Simulation summary

r²SCAN+rVV10 predicts that As2NaSn2 (R-3m) has a transparency bandwidth above the lowest plasmon energy of 0.18 eV, a width of the photon-energy range with indefinite permittivity of 0.06 eV, a C*_ab of 2, a CIELAB lightness of 71, a redness (a*) of -2 and a CIELAB b* of 0.00. r²SCAN gives CCdSc3 (Pm-3m) a transparency bandwidth above the lowest plasmon energy of 0.00 eV, a width of the photon-energy range with indefinite permittivity of 0.00 eV, a CIELAB lightness of 77, a lowest plasma energy E_p over electric-field directions of 2.48 eV and a Q_LSP (−ε′/ε″) at 633 nm of 0.00. r²SCAN predicts that S3Sr2Th (C2/m) has a transparency bandwidth above the lowest plasmon energy of 0.00 eV, a width of the photon-energy range with indefinite permittivity of 0.00 eV, a C*_ab of 10, a CIELAB lightness of 44, a redness (a*) of -8 and a CIELAB b* of -6. r²SCAN+rVV10 predicts that Br2C2LuY (Cm) has a transparency bandwidth above the lowest plasmon energy of 0.18 eV, a width of the photon-energy range with indefinite permittivity of 2.18 eV, a C*_ab of 25, a CIELAB lightness of 64, a redness (a*) of -4 and a CIELAB b* of 24. r²SCAN+rVV10 gives In2NaS3 (P-3m1) a transparency bandwidth above the lowest plasmon energy of 1.17 eV, a width of the photon-energy range with indefinite permittivity of 1.07 eV, a C*_ab of 4, a CIELAB lightness of 49, a redness (a*) of -2 and a CIELAB b* of -3. r²SCAN gives N3Ta2 (P-4m2) a transparency bandwidth above the lowest plasmon energy of 0.20 eV, a width of the photon-energy range with indefinite permittivity of 0.71 eV, a C*_ab of 4, a CIELAB lightness of 63, a redness (a*) of -1 and a CIELAB b* of -4. r²SCAN gives Au4Ba3Li2 (I4/mmm) a transparency bandwidth above the lowest plasmon energy of 0.00 eV, a width of the photon-energy range with indefinite permittivity of 0.00 eV, a C*_ab of 33, a CIELAB lightness of 75, a redness (a*) of 3 and a CIELAB b* of 33. r²SCAN gives AgCl3Cs (I4/mmm) a transparency bandwidth above the lowest plasmon energy of 0.00 eV, a width of the photon-energy range with indefinite permittivity of 0.00 eV, a C*_ab of 44, a CIELAB lightness of 47, a redness (a*) of 9 and a CIELAB b* of 43. r²SCAN gives AcAu2 (P6/mmm) a transparency bandwidth above the lowest plasmon energy of 0.00 eV, a width of the photon-energy range with indefinite permittivity of 0.00 eV, a C*_ab of 16, a CIELAB lightness of 88, a redness (a*) of -4 and a CIELAB b* of 16. r²SCAN+rVV10 gives CaHSi (Cmcm) a transparency bandwidth above the lowest plasmon energy of 0.68 eV, a width of the photon-energy range with indefinite permittivity of 0.36 eV, a C*_ab of 17, a CIELAB lightness of 52, a redness (a*) of -3 and a CIELAB b* of -17. r²SCAN+rVV10 predicts that CaN2 (I4/mmm) has a transparency bandwidth above the lowest plasmon energy of 0.71 eV, a width of the photon-energy range with indefinite permittivity of 0.34 eV, a C*_ab of 2, a CIELAB lightness of 96, a redness (a*) of -1 and a CIELAB b* of 2. r²SCAN predicts that cubic BaO3Os has a transparency bandwidth above the lowest plasmon energy of 1.80 eV, a width of the photon-energy range with indefinite permittivity of 0.58 eV, a C*_ab of 28, a CIELAB lightness of 54, a redness (a*) of 13 and a CIELAB b* of 25. r²SCAN+rVV10 gives RbAuC4 (Fmmm) a transparency bandwidth above the lowest plasmon energy of 0.39 eV, a width of the photon-energy range with indefinite permittivity of 0.85 eV, a C*_ab of 12, a CIELAB lightness of 54, a redness (a*) of -11 and a CIELAB b* of -4. r²SCAN+rVV10 predicts that Br4Cs2Sb (I4/mmm) has a transparency bandwidth above the lowest plasmon energy of 2.05 eV, a width of the photon-energy range with indefinite permittivity of 2.06 eV, a C*_ab of 76, a CIELAB lightness of 75, a redness (a*) of 1 and a CIELAB b* of 76. r²SCAN+rVV10 predicts that Be3N4Ti2 (P-6m2) has a transparency bandwidth above the lowest plasmon energy of 0.03 eV, a width of the photon-energy range with indefinite permittivity of 0.37 eV, a C*_ab of 20, a CIELAB lightness of 58, a redness (a*) of 19 and a CIELAB b* of 5. r²SCAN+rVV10 gives Cu2TeSe (P4mm) a transparency bandwidth above the lowest plasmon energy of 0.00 eV, a width of the photon-energy range with indefinite permittivity of 0.00 eV, a C*_ab of 60, a CIELAB lightness of 79, a redness (a*) of 20 and a CIELAB b* of 57. r²SCAN+rVV10 predicts that FO3Ti2 (Pnnm) has a transparency bandwidth above the lowest plasmon energy of 1.85 eV, a width of the photon-energy range with indefinite permittivity of 1.09 eV, a C*_ab of 42, a CIELAB lightness of 58, a redness (a*) of 23 and a CIELAB b* of 35. r²SCAN+rVV10 gives AgO (C2/m) a transparency bandwidth above the lowest plasmon energy of 0.00 eV, a width of the photon-energy range with indefinite permittivity of 0.25 eV, a C*_ab of 4, a CIELAB lightness of 72, a redness (a*) of 3 and a CIELAB b* of -2. r²SCAN+rVV10 predicts that LiBiNb2S4 (R-3m) has a transparency bandwidth above the lowest plasmon energy of 0.00 eV, a width of the photon-energy range with indefinite permittivity of 0.68 eV, a C*_ab of 9, a CIELAB lightness of 69, a redness (a*) of 7 and a CIELAB b* of -5. r²SCAN+rVV10 predicts that Cl2PbZr (P-6m2) has a transparency bandwidth above the lowest plasmon energy of 0.00 eV, a width of the photon-energy range with indefinite permittivity of 2.41 eV, a C*_ab of 17, a CIELAB lightness of 67, a redness (a*) of 9 and a CIELAB b* of -14. r²SCAN gives Hf3N12Sc2Ti7 (Cmmm) a transparency bandwidth above the lowest plasmon energy of 0.00 eV, a width of the photon-energy range with indefinite permittivity of 0.00 eV, a C*_ab of 64, a CIELAB lightness of 84, a redness (a*) of -1 and a CIELAB b* of 64. r²SCAN gives CaCdHg (P-6m2) a transparency bandwidth above the lowest plasmon energy of 0.00 eV, a width of the photon-energy range with indefinite permittivity of 0.00 eV, a C*_ab of 3, a CIELAB lightness of 83, a redness (a*) of -1 and a CIELAB b* of 2. r²SCAN+rVV10 predicts that Sr2Ag2I (R-3m) has a transparency bandwidth above the lowest plasmon energy of 0.00 eV, a width of the photon-energy range with indefinite permittivity of 0.42 eV, a C*_ab of 12, a CIELAB lightness of 75, a redness (a*) of 0.00 and a CIELAB b* of 12. r²SCAN+rVV10 gives BaP2Pt2Sr (P-3m1) a transparency bandwidth above the lowest plasmon energy of 0.00 eV, a width of the photon-energy range with indefinite permittivity of 0.54 eV, a C*_ab of 8, a CIELAB lightness of 76, a redness (a*) of 2 and a CIELAB b* of 8. r²SCAN predicts that Ba2CuHg (Fm-3m) has a transparency bandwidth above the lowest plasmon energy of 0.00 eV, a width of the photon-energy range with indefinite permittivity of 0.00 eV, a C*_ab of 12, a CIELAB lightness of 71, a redness (a*) of -3 and a CIELAB b* of -11. r²SCAN predicts that AlI5 (P63/mcm) has a transparency bandwidth above the lowest plasmon energy of 1.37 eV, a width of the photon-energy range with indefinite permittivity of 1.84 eV, a C*_ab of 38, a CIELAB lightness of 66, a redness (a*) of -11 and a CIELAB b* of 37. r²SCAN predicts that Al4AuPt (P4/mmm) has a transparency bandwidth above the lowest plasmon energy of 0.00 eV, a width of the photon-energy range with indefinite permittivity of 0.00 eV, a C*_ab of 55, a CIELAB lightness of 92, a redness (a*) of -12 and a CIELAB b* of 54. r²SCAN+rVV10 predicts that CsCu12Se12 (Fmmm) has a transparency bandwidth above the lowest plasmon energy of 0.16 eV, a width of the photon-energy range with indefinite permittivity of 0.11 eV, a C*_ab of 50, a CIELAB lightness of 44, a redness (a*) of 49 and a CIELAB b* of -11. r²SCAN+rVV10 predicts that AcBaTe2 (P4/mmm) has a transparency bandwidth above the lowest plasmon energy of 1.32 eV, a width of the photon-energy range with indefinite permittivity of 0.00 eV, a C*_ab of 20, a CIELAB lightness of 37, a redness (a*) of -1 and a CIELAB b* of -20. r²SCAN gives Lu4S5 (I4/m) a transparency bandwidth above the lowest plasmon energy of 0.90 eV, a width of the photon-energy range with indefinite permittivity of 0.00 eV, a C*_ab of 42, a CIELAB lightness of 39, a redness (a*) of 42 and a CIELAB b* of -1. r²SCAN+rVV10 predicts that Na7InS3 (P-3m1) has a transparency bandwidth above the lowest plasmon energy of 0.07 eV, a width of the photon-energy range with indefinite permittivity of 0.72 eV, a C*_ab of 25, a CIELAB lightness of 52, a redness (a*) of 17 and a CIELAB b* of 18. r²SCAN gives Br2F2Ir (Cmmm) a transparency bandwidth above the lowest plasmon energy of 0.41 eV, a width of the photon-energy range with indefinite permittivity of 0.03 eV, a C*_ab of 10, a CIELAB lightness of 54, a redness (a*) of -2 and a CIELAB b* of 10.